K3TiTe3 [Cmce, no. 64]; a test of r²SCAN+rVV10's magnetic order (no splitting calculated) (remark: not an altermagnet); mean altermagnetic splitting in HSE06: 0.000 eV